cubic SiC (3C, F-43m) with 3.12% of the silicon atoms replaced by oxygen (1.5×10²¹ cm⁻³), periodic array of neutral dopants, at the undoped r2SCAN lattice, site symmetry mm2, no spin-orbit coupling / HSE06 on r2SCAN geometries (remark: not checked against measurements; other states lie between the host-like edges) / theoretical change in Eg with doping (host-like valence edge to host-like conduction edge) 0.214 eV / theoretical bandgap from the top of the filled bands to the bottom of the empty bands in the doped cell, on the sampled k-mesh 1.498 eV
heavily cadmium-doped SiGe (F-43m, 1.5×10²¹ dopant atoms/cm³ on 6.25% of the germanium sites), ordered alloy, periodic array of neutral dopants, at the undoped r2SCAN lattice, no spin-orbit coupling / r²SCAN (remark: the same calculation in HSE06 missed its lab check) / theoretical change in Eg with doping (host-like valence edge to host-like conduction edge) -0.330 eV